Within SOGGA, MnFe2Al3 (space group P4/mmm) is found to have a DOS near E_F (about ±0.2 eV) of 0.923 states/eV per atom, an electron spin polarization in an energy window around E_F of -70.01 % and a maximum local spin moment of 2.151 Bohr magnetons.
Within SCAN+rVV10, Ba2RuSe6Sr (space group R-3) is found to have a DOS near E_F (about ±0.2 eV) of 0.517 states/eV per atom, an electron spin polarization in an energy window around E_F of -13.94 % and a maximum local spin moment of 1.578 Bohr magnetons.
AgPdSn (space group Amm2) (on the lattice of AgInSn) was studied in HISS, where its DOS near E_F (about ±0.2 eV) equals 0.335 states/eV per atom and its average Fermi velocity equals 8.889 10⁵ m/s.
RuB (ruthenium monoboride) (space group I4_1md) was studied in optB88-vdW, where its DOS near E_F (about ±0.2 eV) equals 0.652 states/eV per atom and its average Fermi velocity equals 3.075 10⁵ m/s.
PdSiTe (space group F-43m) was studied in HISS+SOC, where its DOS near E_F (about ±0.2 eV) equals 0.097 states/eV per atom.
PtTi3 (space group Pm-3n) was studied in GGA-PBEsol, where its DOS near E_F (about ±0.2 eV) equals 1.219 states/eV per atom.
AlCuPt2 (space group Fm-3m) was studied in r²SCAN, where its DOS near E_F (about ±0.2 eV) equals 0.439 states/eV per atom, its average Fermi velocity equals 6.605 10⁵ m/s and its energy per atom referenced to the P4/mmm structure equals 39.46 meV atom⁻¹.
IrMo2 (space group P-6m2) was studied in r²SCAN, where its DOS near E_F (about ±0.2 eV) equals 0.840 states/eV per atom.